Computed values

Within HSE06-D3//r2SCAN+rVV10, H2O at the mono-H-terminated Ge(110) surface, one H per topmost Ge (adsorbed as the whole molecule, 0.74 per square nanometre) (remark: not checked against measurements) is found to have an adsorbate binding energy Eb (more negative = stronger binding) of -0.13 eV.